Formula & Case & Theory & Remark & Result \\
\hline
zinc blende Al$_{0.75}$Sc$_{0.25}$N doped with Si on 12.5% of cation sites, charge-compensated by cation vacancies on 4.17% of cation sites & fully relaxed Al$_{28}$Sc$_{12}$Si$_6$N$_{48}$ supercell, one special quasi-random structure & DFT-PBEsol & not checked against measurements & a-axis lattice constant 4.474 Å \\
lone molybdenum atom on a free-standing one-layer 1T-TiS$_2$ membrane with one missing S atom in the top face & at the transition state for crossing the sheet & r²SCAN+rVV10 & - & Δz from the sheet mid-plane (positive upward) -1.01 Å; q$_{Bader}$(Mo) 0.74 e; Hirshfeld moment on Mo 0.91 Bohr magnetons; spin moment of the whole cell (N↑ − N↓) 0 Bohr magnetons; shortest Mo-S distance 2.19 Å; shortest Mo-Ti distance 2.62 Å \\
ZnO (zinc monoxide) & arsenic atom occupying a zinc lattice site, charge +2, spin 1/2, about C3v symmetry, nucleus: O with 1 As at 1.86 Å and 3 Zn at 2.09 to 2.14 Å, 1.86 Å from the atom with the most spin, mean of 3 alike & r²SCAN on HSE06 geometries & this charge is never the stable one; in a test radical the isotropic part was over 25% off the all-electron value & ¹⁷O A$_{iso}$ -159 MHz; electron–nuclear dipolar coupling constant T for ¹⁷O (A∥ = A$_{iso}$ + 2T) -25.2 MHz \\
amorphous In-Ga-Zn-O (In:Ga:Zn = 2:2:1) & Zn atom (bonded to 5 O at 2.01 to 2.28 Å), quenched sample no. 2, free of defects & HSE06 on r²SCAN geometries & such values missed their lab check; a learned potential made the glass & QCC C_Q for Zn-67 -14.9 MHz \\
bixbyite diindium trioxide & fluorine atom occupying an oxygen lattice site adjacent to a magnesium atom occupying an indium lattice site, charge +1, spin 1/2, on the In site with 6 O at a mean 2.18 Å, about C1 symmetry, nucleus: In with 6 O at 2.13 to 2.30 Å, 4.83 Å from the atom with the most spin & r²SCAN on HSE06 geometries & the isotropic part lacks core polarization & isotropic part of the ¹¹⁵In hyperfine interaction -64.2 MHz; b(¹¹⁵In) (A∥ = a + 2b) 1.77 MHz \\
gas-phase dissociative electron attachment e⁻ + tBuBr → CH3CBrCH3 + CH3⁻ & parent molecule: tert-butyl bromide & PBE0-D3(BJ)//ωB97X-D3(BJ) & not checked against measurements & thermodynamic threshold (T = 0 K) 3.61 eV \\
amorphous In-Ga-Zn-O (In:Ga:Zn = 3:1:2) & O atom (bonded to 2 In and 2 Zn; 3.58 Å from the defect) at an O vacancy (charge +2; the missing O was bonded to 1 In, 1 Ga and 2 Zn; nearest metals Zn at 2.3 Å, In at 2.7 Å, Zn at 2.7 Å, Ga at 2.9 Å and Ga at 3.3 Å) & LAK on r²SCAN geometries & such values missed their lab check; a learned potential made the glass & ¹⁷O quadrupolar coupling constant C_Q -1.75 MHz \\
wurtzite-type Al$_{0.75}$Sc$_{0.25}$N containing Hf at 6.25% of cation sites and charge-balancing cation vacancies at 2.08% of cation sites & (0001) film, biaxial strain ε = -2%, one Al$_{32}$Sc$_{12}$Hf$_3$N$_{48}$ quasirandom cell, no domain walls & DFT-PBEsol & not checked against measurements & piezoelectric stress constant e33 2.39 C m⁻²; piezoelectric stress constant e31 -0.75 C m⁻²; piezoelectric stress constant e15 -0.37 C m⁻²; e$_{31}$,eff of a substrate-clamped thin film -2.15 C m⁻² \\
isolated Ti atom on defective free-standing ML GaS (one V_S, upper face) & - & r²SCAN+rVV10 & not checked against measurements; a trap on the path costs more to leave; from below, a trap on the path costs more to leave; leaving the opening costs more & out-of-plane diffusion barrier across the sheet from the top side, from the landing site 1.49 eV; out-of-plane diffusion barrier across the sheet from the bottom side, from the landing site 0.38 eV \\
clean c-TaN(100) with a distorted structure & C atom (bonded to 3 H and N; one of 4 alike) of intact adsorbed SiMe2(NMe2)2, adsorbed at a surface density of 0.65 × 10¹⁴ per cm² & r²SCAN ΔSCF on r²SCAN+rVV10 geometries & not checked against measurements; the thin slab distorts; the surface is metastable, as it has a lower form; partly dissociated, with a bond stretched by over 18%; the slab is probably too thin, so it may be 0.4 eV off & initial-state part of the C 1s shift (relative to C bonded to 3 H and N in gaseous SiMe2(NMe2)2, after adding the adsorbate-free surface's work function) 0.69 eV \\
L12 Pb$_3$Na & - & PBEsol + Boltzmann transport with electron-phonon scattering & the same calculation in r2SCAN missed its lab check & phonon-limited electrical resistivity at 295 K 22.8 μΩ-cm; EMFP at 295 K (ρλ product / phonon-limited resistivity) 4.35 nm \\
Σ49 (853)[-111] symmetric tilt grain boundary in fcc Ir & - & PBEsol + Landauer transport & the same calculation in r2SCAN missed its lab check & specific resistance (resistance × area) 0.666 fΩ m²; mean electron reflectivity 57.3 %; G/A (Landauer) 0.8603 ×10¹⁵ S/m² \\